compound; symmetry; system; functional; remark; result
β-Ga2O3; C2/m; Zn on Ga's site next to Zn on Ga's site, in its lowest form at each charge; DD-r²SCAN; not checked against measurements; "lowest principal value of the elastic dipole (positive if it expands the crystal) (charge 0) 3.4 eV; middle principal value of the elastic dipole (positive if it expands the crystal) (charge 0) 8.3 eV; highest principal value of the elastic dipole (positive if it expands the crystal) (charge 0) 16.3 eV"
cubic boron monoarsenide; -; nickel-for-boron substitution, in its lowest form at each charge; DFT (r2SCAN); not checked against measurements; "lowest principal value of the elastic dipole (positive if it expands the crystal) (charge -2, Fermi level at the valence band top) 3.4 eV; middle principal value of the elastic dipole (positive if it expands the crystal) (charge -2, Fermi level at the valence band top) 11.2 eV; highest principal value of the elastic dipole (positive if it expands the crystal) (charge -2, Fermi level at the valence band top) 11.2 eV"
cubic boron nitride; -; complex of an oxygen-for-nitrogen substitution and a carbon-for-boron substitution, in its lowest form at each charge; hybrid DFT (HSE06); not checked against measurements; "lowest principal value of the elastic dipole (positive if it expands the crystal) (charge 0) -5.4 eV; middle principal value of the elastic dipole (positive if it expands the crystal) (charge 0) -5.4 eV; highest principal value of the elastic dipole (positive if it expands the crystal) (charge 0) 22.2 eV"
hexagonal gallium(III) nitride; -; complex of a manganese-for-gallium substitution and a boron-for-gallium substitution, in its lowest form at each charge; DFT (r2SCAN); not checked against measurements; "lowest principal value of the elastic dipole (positive if it expands the crystal) (charge 0) -19.5 eV; middle principal value of the elastic dipole (positive if it expands the crystal) (charge 0) -14.1 eV; highest principal value of the elastic dipole (positive if it expands the crystal) (charge 0) -11.0 eV"
periclase (magnesia); -; complex of a scandium-for-magnesium substitution and a gallium-for-magnesium substitution, in its lowest form at each charge; hybrid DFT (HSE06); "the pair may not be bound; not checked against measurements"; "lowest principal value of the elastic dipole (positive if it expands the crystal) (charge +2, Fermi level at the valence band top) 5.4 eV; middle principal value of the elastic dipole (positive if it expands the crystal) (charge +2, Fermi level at the valence band top) 5.7 eV; highest principal value of the elastic dipole (positive if it expands the crystal) (charge +2, Fermi level at the valence band top) 5.9 eV"
diamond cubic elemental silicon; Fd-3m, #227; complex of antimony at a substitutional site and platinum at a substitutional site, in its lowest form at each charge; DD-r²SCAN; the spin is unsure; "lowest principal value of the elastic dipole (positive if it expands the crystal) (charge -1, Fermi level at the valence band top) -3.3 eV; middle principal value of the elastic dipole (positive if it expands the crystal) (charge -1, Fermi level at the valence band top) 11.1 eV; highest principal value of the elastic dipole (positive if it expands the crystal) (charge -1, Fermi level at the valence band top) 11.6 eV"
low quartz (silicon dioxide); -; complex of a magnesium-for-silicon substitution and a germanium-for-silicon substitution, in its lowest form at each charge; hybrid DFT (HSE06); "the supercell may bias an open shell's anisotropy; not checked against measurements"; "lowest principal value of the elastic dipole (positive if it expands the crystal) (charge -1, Fermi level at the valence band top) -0.9 eV; middle principal value of the elastic dipole (positive if it expands the crystal) (charge -1, Fermi level at the valence band top) 2.0 eV; highest principal value of the elastic dipole (positive if it expands the crystal) (charge -1, Fermi level at the valence band top) 7.9 eV"
alpha-beryllia; -; sulfur interstitial defect, in the lowest form on its migration path; DFT (PBEsol); not checked against measurements; "lowest principal value of the elastic dipole (positive if it expands the crystal) (charge -2, Fermi level at the valence band top) 38.5 eV; middle principal value of the elastic dipole (positive if it expands the crystal) (charge -2, Fermi level at the valence band top) 40.5 eV; highest principal value of the elastic dipole (positive if it expands the crystal) (charge -2, Fermi level at the valence band top) 45.1 eV"
HfSiO4; I41/amd; B on Si's site next to Ti on Hf's site, in its lowest form at each charge; DFT (r2SCAN); not checked against measurements; "lowest principal value of the elastic dipole (positive if it expands the crystal) (charge -1, Fermi level at the valence band top) -16.9 eV; middle principal value of the elastic dipole (positive if it expands the crystal) (charge -1, Fermi level at the valence band top) -16.8 eV; highest principal value of the elastic dipole (positive if it expands the crystal) (charge -1, Fermi level at the valence band top) -15.8 eV"
α-aluminium oxide; R-3c, #167; complex of a lanthanum-for-aluminum substitution and a carbon-for-oxygen substitution, in its lowest form at each charge; hybrid DFT (HSE06); "the supercell may bias an open shell's anisotropy; not checked against measurements"; "lowest principal value of the elastic dipole (positive if it expands the crystal) (charge -1, Fermi level at the valence band top) 22.9 eV; middle principal value of the elastic dipole (positive if it expands the crystal) (charge -1, Fermi level at the valence band top) 46.8 eV; highest principal value of the elastic dipole (positive if it expands the crystal) (charge -1, Fermi level at the valence band top) 51.3 eV"
zinc-blende GaP; F-43m; Ni on Ga's site, in its lowest form at each charge; hybrid DFT (HSE06); not checked against measurements; "lowest principal value of the elastic dipole (positive if it expands the crystal) (charge -1, Fermi level at the valence band top) -3.6 eV; middle principal value of the elastic dipole (positive if it expands the crystal) (charge -1, Fermi level at the valence band top) -3.6 eV; highest principal value of the elastic dipole (positive if it expands the crystal) (charge -1, Fermi level at the valence band top) 0.6 eV"
baddeleyite-type hafnium dioxide; -; complex of a tantalum-for-hafnium substitution and a strontium-for-hafnium substitution, in its lowest form at each charge; hybrid DFT (HSE06); "the supercell may bias an open shell's anisotropy; not checked against measurements"; "lowest principal value of the elastic dipole (positive if it expands the crystal) (charge 0) 8.7 eV; middle principal value of the elastic dipole (positive if it expands the crystal) (charge 0) 13.0 eV; highest principal value of the elastic dipole (positive if it expands the crystal) (charge 0) 20.5 eV"